DFT results

trigonal Li4CaSi2S2 (space group No. 164)
functional: r2SCAN
volume: 17.9 Å³/atom

NiTlBi2 (space group Pnma)
functional: r2SCAN
formation energy: -0.02 eV/atom

BaPdSe2 (space group Cmcm), neutral Se vacancy, Se-rich
functional: r2SCAN
formation energy: 2.08 eV

rhombohedral TlGa12As13 (space group No. 146)
functional: r2SCAN
volume: 23.2 Å³/atom

RbNbSe2 (space group R3m)
functional: r2SCAN+rVV10
net magnetic moment: 0.00 μB/atom

monoclinic KMg3Pd(AsO4)3 (space group No. 15)
functional: r2SCAN
bulk modulus: 110 GPa

trigonal K2La5In2Te6 (space group No. 164)
functional: r2SCAN+rVV10
shear modulus: 23 GPa
Young's modulus: 57 GPa

NaMn15Se15At (space group C2)
functional: HSE06
volume: 26.8 Å³/atom

cubic Ni13Si3 (space group No. 229), (2 1 1) facet
functional: r2SCAN
surface energy: 2.35 J/m2

orthorhombic WPt (space group No. 51), (0 0 1) facet, slab: large
functional: r2SCAN
adsorption energy of H2O by r2SCAN: -0.36 eV
adsorption energy of NH3 by r2SCAN: -0.78 eV
adsorption energy of H2O less that of NH3 by r2SCAN: 0.42 eV

triclinic NaYP2S6 (space group No. 2)
functional: r2SCAN
volume: 22.7 Å³/atom

monoclinic La6Nd2O10NF (space group No. 10)
functional: r2SCAN
volume: 16.4 Å³/atom

Ta8Ni3Al13 (space group R-3m)
functional: r2SCAN
root-mean-square Fermi velocity: 3.60 10⁵ m/s
plasma frequency along a: 2.38 eV
plasma frequency along b: 2.38 eV
plasma frequency along c: 2.46 eV

orthorhombic K4Na2(O2)3 (space group No. 61)
functional: HSE06+D3
volume: 16.0 Å³/atom

monoclinic Y2ScIrS6 (space group No. 14)
functional: HSE06
theoretical least direct gap: 1.97 eV

Ba2La5As4S3 (space group I4/mmm)
functional: r2SCAN
density: 5.39 g/cm³
energy above competing phases: 38 meV/atom
cohesive energy: 5.22 eV/atom
states at Fermi level: 0.18 per eV per atom

orthorhombic ZrCuGe (space group No. 62), (1 1 2) facet
functional: r2SCAN
work function: 4.25 eV

hexagonal Pb2Sc5Zr2N6 (space group No. 194), element: Pb
functional: r2SCAN
mean screening shift of Pb 4f7/2: -0.05 eV

tetragonal ScZrRh2SbTe (space group No. 115)
functional: r2SCAN+rVV10
net magnetic moment: 0.00 μB/atom

orthorhombic Tm3Pd3Ga8 (space group No. 71), (0 1 1) facet
functional: r2SCAN
surface energy: 1.35 J/m2

orthorhombic ThH2S (space group No. 59)
functional: r2SCAN
net magnetic moment: 0.00 μB/atom

orthorhombic SrIrO3 (space group No. 65)
functional: r2SCAN
net magnetic moment: 0.01 μB/atom

tetragonal Ni23OsSi8 (space group No. 123), (1 1 1) facet
functional: RPBE
adsorption energy of N by RPBE: -0.37 eV
adsorption energy of O by RPBE: 0.03 eV
adsorption energy of N less that of O by RPBE: -0.40 eV

monoclinic NaLiCa2Lu2Si2O8F4 (space group No. 4), (1 0 0) facet
functional: r2SCAN
surface energy: 0.84 J/m2